Simulation summary

Ag2Cd5In4Se12 in I-4 / r²SCAN+rVV10 / mass density: 5.58 g/cm3 / decomposition energy (negative if stable): 5 meV per atom / cohesive energy Ec: 3.07 eV atom⁻¹